Simulation summary

When TiTa4Ru5 (space group P4/mmm) is calculated with AM05, the density of states N(E) averaged over approximately EF ± 0.2 eV is 0.897 states/eV per atom.

When Co3GaN (space group Pm-3m) (on the lattice of Cr3GaN) is calculated with PBE, the density of states N(E) averaged over approximately EF ± 0.2 eV is 0.598 states/eV per atom, the near-EF spin polarization is -32.33 % and the largest single-site spin moment (m_max) is 0.875 μ_B.

We ran PBE on Fe2Co4AgSi (space group No. 166) and found that its density of states N(E) averaged over approximately EF ± 0.2 eV is 0.498 states/eV per atom, its near-EF spin polarization is -12.65 % and its largest single-site spin moment (m_max) is 2.785 μ_B.

We ran PBEsol on Hf2CN (space group No. 166) (under biaxial strain of -1% in the (0001) plane) and found that its density of states N(E) averaged over approximately EF ± 0.2 eV is 0.226 states/eV per atom, its total energy per atom referenced to zero strain is 4.302 meV per atom and its mean in-plane stress (negative in compression) is -5.829 GPa.

When Ge5SiC2 (space group R3m) (-1% biaxial strain in the (0001) plane) is calculated with PBEsol, the density of states N(E) averaged over approximately EF ± 0.2 eV is 0.141 states/eV per atom.

When Pt4GeSi (space group No. 187) (external pressure of 2.5 GPa) is calculated with WC, the density of states N(E) averaged over approximately EF ± 0.2 eV is 0.461 states/eV per atom.

When SnZrWSe6 (space group P3m1) is calculated with LDA, the density of states N(E) averaged over approximately EF ± 0.2 eV is 0.243 states/eV per atom.

We ran LDA (VWN) on LuGaPb (space group No. 74) and found that its density of states N(E) averaged over approximately EF ± 0.2 eV is 0.586 states/eV per atom.

When MoReS3Se (space group No. 156) (under biaxial strain of -3% in the (0001) plane) is calculated with PBE+D3(BJ), the density of states N(E) averaged over approximately EF ± 0.2 eV is 0.252 states/eV per atom, the total energy per atom referenced to zero strain is 21.18 meV per atom and the mean in-plane stress (negative in compression) is -7.356 GPa.

We ran PBE on PdNiSi2 (space group No. 31) (under biaxial strain of +0.5% in the (100) plane) and found that its density of states N(E) averaged over approximately EF ± 0.2 eV is 0.275 states/eV per atom, its total energy per atom referenced to zero strain is 0.342 meV per atom and its mean in-plane stress (negative in compression) is 0.743 GPa.

We ran r²SCAN+D3(BJ) on AuBiO2 (space group P4mm) (remark: doubtful) and found that its density of states N(E) averaged over approximately EF ± 0.2 eV is 0.076 states/eV per atom.

When TiNbGe2Si2 (space group No. 5) is calculated with LAK, the density of states N(E) averaged over approximately EF ± 0.2 eV is 0.248 states/eV per atom.

We ran PBEsol on PtSi (space group No. 216) (external pressure of 12 GPa) and found that its density of states N(E) averaged over approximately EF ± 0.2 eV is 0.386 states/eV per atom, its mean magnitude of the group velocity on the Fermi surface is 9.768 10⁵ m/s and its enthalpy relative to the Pnma phase is 688.8 meV per atom.

We ran PBEsol on Ag2Cu3NiSn2 (space group Pm) (+3% uniaxial strain along [001], other dimensions held) and found that its density of states N(E) averaged over approximately EF ± 0.2 eV is 0.368 states/eV per atom, its total energy per atom referenced to zero strain is 6.945 meV per atom and its uniaxial tensile stress (negative in compression) is 4.765 GPa.

When TaWCr2P4 (space group No. 38) (external pressure of 9 GPa) is calculated with rev-vdW-DF2, the density of states N(E) averaged over approximately EF ± 0.2 eV is 0.432 states/eV per atom.

We ran PW91 on MnAs2FeO6 (space group R3) (on the lattice of MnSb2FeO6) and found that its density of states N(E) averaged over approximately EF ± 0.2 eV is 0.219 states/eV per atom, its near-EF spin polarization is -100 % and its largest single-site spin moment (m_max) is 3.855 μ_B.

We ran PBEsol on Fe2Co2BC (space group No. 6) (+1.5% axial strain in the [100] direction) and found that its density of states N(E) averaged over approximately EF ± 0.2 eV is 0.863 states/eV per atom, its near-EF spin polarization is -55.17 %, its largest single-site spin moment (m_max) is 1.689 μ_B, its total energy per atom referenced to zero strain is 1.058 meV per atom and its uniaxial tensile stress (negative in compression) is 2.329 GPa.

We ran PBEsol on Co2GaAl2 (space group No. 156) and found that its density of states N(E) averaged over approximately EF ± 0.2 eV is 0.796 states/eV per atom.

We ran optB88-vdW on MnFeCo3Pd3 (space group Pmmm) and found that its density of states N(E) averaged over approximately EF ± 0.2 eV is 1.181 states/eV per atom, its near-EF spin polarization is -14.06 % and its largest single-site spin moment (m_max) is 2.909 μ_B.

We ran r²SCAN+rVV10 on MnP-type NiSi and found that its density of states N(E) averaged over approximately EF ± 0.2 eV is 0.251 states/eV per atom.

When Os (space group P63/mmc) (at 7.5 GPa) is calculated with PBEsol, the density of states N(E) averaged over approximately EF ± 0.2 eV is 0.566 states/eV per atom and the mean magnitude of the group velocity on the Fermi surface is 8.222 10⁵ m/s.

When HfNi4Sn (space group No. 216) (under biaxial strain of +2% in the (001) plane) is calculated with r²SCAN, the density of states N(E) averaged over approximately EF ± 0.2 eV is 0.855 states/eV per atom, the total energy per atom referenced to zero strain is 8.019 meV per atom and the mean in-plane stress (negative in compression) is 4.757 GPa.

When HfSeTe (space group P3m1) (+3% uniaxial strain along [11-20], other dimensions held) is calculated with optB88-vdW, the density of states N(E) averaged over approximately EF ± 0.2 eV is 0.169 states/eV per atom.

When HfPdNi2Ge2 (space group No. 99) (+1.2% shear, axes [100] and [001]) is calculated with PBE, the density of states N(E) averaged over approximately EF ± 0.2 eV is 0.994 states/eV per atom.